Computed values

[r2SCAN] Ir (space group Fm3̄m, cubic), brittle cleavage along a (111) sheet of Mn solutes occupying Ir lattice sites, Mn areal density 3.91 nm⁻², i.e. 1 per 4 in-plane primitive cells, uncharged cell, interlayer spacing 2.22 Å at the cut: largest local moment μ_max in the unrelaxed, widely separated halves = 3.77 μ_B